## monoclinic Cd2Sn2PSb3 (C2)
HSE results
computed electronic band gap: 0.28 eV

## CoAg3Cu2 (C2/m), (110) surface, 10.3 Å film
HSE results
computed electronic band gap: 0.00 eV

## tetragonal Ti4AgZn (P4/mmm), (1 1 0) slab, d_slab = 4.2 Å
HSE results
computed electronic band gap: 0.00 eV

## CrN2 (P-6m2), (11-20) surface, 5.4 Å film
r²SCAN results
remark: doubtful
computed electronic band gap: 0.00 eV

## tetragonal Y2Ge2O7 (P43212)
r²SCAN results
computed electronic band gap: 4.69 eV

## tetragonal Ca2Pd3 (P4/mbm), (1 0 0) slab, d_slab = 10.5 Å
HISS results
computed electronic band gap: 0.00 eV

## tetragonal RhCu (I41/amd)
GGA-PBEsol results
computed electronic band gap: 0.00 eV

## tetragonal Ti2VSn (P4/mmm), (1 1 0) slab, d_slab = 11.7 Å
HSE03 results
computed electronic band gap: 0.00 eV

## tetragonal LaAu2Ag2 (I4/mmm), (1 0 0) slab, d_slab = 6.0 Å
HISS results
computed electronic band gap: 0.00 eV

## orthorhombic Mo2C (Pnnm), (0 1 0) slab, d_slab = 5.2 Å
HISS+SOC results
computed electronic band gap: 0.00 eV
expt.: bulk Mo2C (hexagonal, L'3 type, P63/mmc): band gap 0 eV (a metal, no gap)

## MoRuAl (I4mm)
HSE results
computed electronic band gap: 0.00 eV

## BaCu4P2 (C2/m), (110) surface, 7.6 Å film
HSE results
computed electronic band gap: 0.00 eV

## tetragonal BaCoSi (P4/nmm), (1 0 0) slab, d_slab = 3.9 Å
GAM results
computed electronic band gap: 0.00 eV

## RbMgRhCl6 (P312)
HISS results
computed electronic band gap: 4.50 eV

## BaCa3Ge2 (Pmc21), (110) surface, 13.0 Å film
HSE12+SOC results
computed electronic band gap: 0.73 eV

## tetragonal Ti4FeNi (P4/mmm)
HSE results
computed electronic band gap: 0.00 eV